Calculated properties

We ran DFT-PBE on oxygen-site phosphorus (P_O) in AlLiC2O6 (R-3) (substituted fraction x = 1/24) and found that its M_tot per cell is 1 Bohr magnetons and its largest on-site spin moment is 0.174 Bohr magnetons.

When the (001) surface of MgPb (Pmma) (16.0 Å film) is calculated with DFT-PBE, the calculated band gap is 0.0 eV.

When a neutral tin vacancy (V_Sn) in a sheet of BiSnSbTe4 (28-atom host supercell) is calculated with DFT-PBE (remark: doubtful: the moment doesn't fit the electron count, so bands are partly filled on this k-mesh), the M_tot per cell is 1.9 Bohr magnetons and the largest on-site spin moment is 0.059 Bohr magnetons.

When the (001) surface of KSbSe2 (P2/c) (18.8 Å film) is calculated with DFT-PBE, the conduction band minimum below the vacuum level is 3.8 eV.

When Hf substituting for Ti (site 1 of 2) in Ti3NbSi8 (Cm) (1 in 6) is calculated with SCAN, the electronic DOS in a window of about ±0.4 eV centered on the Fermi energy is 0.323 states/eV per atom.

When O substituting for N in willemite-II Si3N4 (I-43d) (1 in 16) is calculated with DFT-PBEsol, the lattice parameter a is 6.474 angstrom, the average of the 3 shortest interatomic distances from the doping site is 1.820 angstrom and the ΔV/V (per-atom volumes) is 0.778 %.

We ran DFT-r2SCAN on Si6GeC2Sn3 (Cm) (remark: doubtful: the cell and its end members may not have kept one structure) and found that its alloy formation enthalpy from the Cm parent compounds Si2GeSn and Si2CSn is 114.7 meV/atom.

We ran DFT-PBE on YSc5N6 (P2/m) and found that its E_f is -1.9 eV per atom.

When the Ti-Cu-Ni compound TiCu6Ni (Pmm2) is calculated with DFT (LDA), the electronic DOS in a window of about ±0.4 eV centered on the Fermi energy is 0.698 states/eV per atom.

When the titanium cobalt germanide TiCoGe (P31m) is calculated with DFT (LDA), the magnetic moment per atom is 0.0 μ_B/atom.

We ran DFT-PBEsol on HfNiSi4 (C2/m) and found that its electronic DOS in a window of about ±0.4 eV centered on the Fermi energy is 0.316 states/eV per atom.

When Al substituting for Si in fluorite-type CoSi2 (Fm-3m) (1 in 16) is calculated with r²SCAN+rVV10+SOC, the electronic DOS in a window of about ±0.4 eV centered on the Fermi energy is 0.368 states/eV per atom.